First-principles data

Calculations on TaTi2Ru [P4/mmm] with WC (remark: doubtful: it includes the strain energy of another functional's geometry) yield a formation enthalpy of -0.35 eV per atom.
With hybrid DFT (HSE06), we obtain for tetragonal VAg₃Cu₂ [#123] (remark: not the ground state; doubtful) a formation enthalpy of 0.25 eV per atom.
With DFT (r2SCAN), we obtain for Ta2V3Ni [R-3m] a formation enthalpy of -0.16 eV per atom.
Calculations on tetragonal Hg₄SSeTe₂ [#121] with LDA+SOC (remark: doubtful: it includes the strain energy of another functional's geometry) yield a formation enthalpy of -0.16 eV per atom.